Calculated properties

| formula | system | method | remark | result |
|---|---|---|---|---|
| pristine Mo(110) | ordered monolayer of the phosphonic acid C6H7O3P (R-PO(OH)2 → RPO3H* + ½ H2, R = phenyl) | BEEF-vdW on rev-vdW-DF2 geometries | not checked against measurements; a small difference, which magnifies errors | incremental reaction energy per added molecule (3.58 → 4.09 nm⁻², negative if exothermic) -3.1 eV; incremental reaction energy per added molecule (4.09 → 4.77 nm⁻², negative if exothermic) -2.4 eV |
| bare Cu(111) | ordered monolayer of the amine C6H7N (R-NH2 → RNH2*, R = phenyl) | BEEF-vdW on rev-vdW-DF2 geometries | not checked against measurements; a small difference, which magnifies errors; at one density or more, not every molecule is bonded to the surface | incremental reaction energy per added molecule (3.64 → 4.55 nm⁻², negative if exothermic) -0.5 eV; incremental reaction energy per added molecule (4.55 → 5.21 nm⁻², negative if exothermic) 0.2 eV |
| bare Ru(0001) | ordered monolayer of the alcohol C12H26O (R-OH → RO* + ½ H2, R = dodecyl) | optB88-vdW on rev-vdW-DF2 geometries | not checked against measurements; a small difference, which magnifies errors | incremental reaction energy per added molecule (3.97 → 4.54 nm⁻², negative if exothermic) -2.1 eV; incremental reaction energy per added molecule (4.54 → 5.29 nm⁻², negative if exothermic) -1.6 eV |
| a-HfO<sub>2</sub> with a surface OH coverage of 6.7 per nm² | inhibitor layer of trichloro(propyl)silane (bound by Si(nPr)Cl3 + H* → SiC3H7Cl2* + HCl), 1.19 nm² cell | optB88-vdW//r²SCAN+rVV10 | r2SCAN+rVV10 missed its lab check on layers' densities and losses; one patch of a glass that a learned potential made | reaction energy per molecule for raising the grafting density from 0 to 0.8 nm⁻² -1.08 eV; reaction energy per molecule for raising the grafting density from 0.8 to 1.7 nm⁻² -0.95 eV; reaction energy per molecule for raising the grafting density from 1.7 to 2.5 nm⁻² -0.67 eV; reaction energy per molecule for raising the grafting density from 2.5 to 3.3 nm⁻² -0.27 eV |
| a-TiO<sub>2</sub> with a surface OH coverage of 4.1 per nm² | inhibitor layer of pyridine (bound by pyridine + H* → C5H6N*), 1.46 nm² cell | r²SCAN+rVV10 | this method missed its lab check on layers' densities and losses; one patch of a glass that a learned potential made | reaction energy per molecule for raising the grafting density from 0 to 0.7 nm⁻² -1.44 eV |
| bare (111)-oriented Cu<sub>2</sub>O surface | ordered monolayer of the amine C12H27N (R-NH2 → RNH2*, R = dodecyl) | r²SCAN+rVV10 on rev-vdW-DF2 geometries | not checked against measurements; a non-stoichiometric surface may be more stable; a small difference, which magnifies errors; at one density or more, not every molecule is bonded to the surface; at one density or more, includes a rearrangement of the surface | incremental reaction energy per added molecule (3.23 → 4.84 nm⁻², negative if exothermic) -1.7 eV |
| amorphous WO<sub>3</sub> with 4.1 OH/nm² (model of the native oxide on W) | inhibitor layer of bis(dimethylamino)dimethylsilane (bound by SiMe2(NMe2)2 + 2 H* → SiC4H13N* + C2H7N), 1.46 nm² cell | r²SCAN+rVV10 | this method missed its lab check on layers' densities and losses; one patch of a glass that a learned potential made; the first product reacted further | reaction energy per molecule for raising the grafting density from 0 to 0.7 nm⁻² -1.74 eV; reaction energy per molecule for raising the grafting density from 0.7 to 1.4 nm⁻² -1.50 eV; reaction energy per molecule for raising the grafting density from 1.4 to 2 nm⁻² -0.78 eV |
| bare α-Al2O3(0001) | ordered monolayer of the phosphonic acid C11H25O4P (R-PO(OH)2 → RPO3H* + H*, R = 11-hydroxyundecyl, H* on a surface anion) | optB88-vdW on rev-vdW-DF2 geometries | not checked against measurements; a small difference, which magnifies errors; at one density or more, protons moved, so the layer isn't quite the equation's product; at one density or more, includes a rearrangement of the surface | incremental reaction energy per added molecule (2.56 → 3.41 nm⁻², negative if exothermic) -3.0 eV; incremental reaction energy per added molecule (3.41 → 5.11 nm⁻², negative if exothermic) -4.6 eV |
| clean (100)-oriented TiN surface | inhibitor layer of hexafluoroacetylacetone (enol) (bound by Hhfac → C5HO2F6* + ½ H2), 1.78 nm² cell | rev-vdW-DF2//r²SCAN+rVV10 | r2SCAN+rVV10 missed its lab check on layers' densities and losses; its electronic state is in doubt; the full layer is bonded otherwise than a lone molecule | reaction energy per molecule for raising the grafting density from 2.2 to 2.8 nm⁻² -1.46 eV; reaction energy per molecule for raising the grafting density from 2.8 to 3.4 nm⁻² 0.62 eV |
| bare Co(0001) | ordered monolayer of the thiol C12H23F3S (R-SH → RS* + ½ H2, R = 12,12,12-trifluorododecyl) | r²SCAN+rVV10 on rev-vdW-DF2 geometries | not checked against measurements; a small difference, which magnifies errors | incremental reaction energy per added molecule (3.17 → 3.81 nm⁻², negative if exothermic) -1.7 eV; incremental reaction energy per added molecule (3.81 → 4.76 nm⁻², negative if exothermic) -3.0 eV |
| pristine W(110) | ordered monolayer of the thiol C8H18S (R-SH → RS* + ½ H2, R = octyl) | rev-vdW-DF2 | not checked against measurements; a small difference, which magnifies errors | incremental reaction energy per added molecule (3.54 → 4.04 nm⁻², negative if exothermic) -3.1 eV; incremental reaction energy per added molecule (4.04 → 4.72 nm⁻², negative if exothermic) -2.8 eV |
| a-Si<sub>3</sub>N<sub>4</sub> with an areal density of 4.3 per nm² for NH<sub>2</sub> and 4.3 per nm² for NH | inhibitor layer of benzoic acid (bound by PhCOOH + NH2* → C7H5O2* + NH3), 1.16 nm² cell | optB88-vdW//r²SCAN+rVV10 | r2SCAN+rVV10 missed its lab check on layers' densities and losses; one patch of a glass that a learned potential made; the slab has a lower form | reaction energy per molecule for raising the grafting density from 0 to 0.9 nm⁻² -1.02 eV; reaction energy per molecule for raising the grafting density from 0.9 to 1.7 nm⁻² -0.91 eV; reaction energy per molecule for raising the grafting density from 1.7 to 2.6 nm⁻² -0.94 eV; reaction energy per molecule for raising the grafting density from 2.6 to 3.4 nm⁻² -1.03 eV; reaction energy per molecule for raising the grafting density from 3.4 to 4.3 nm⁻² -0.78 eV |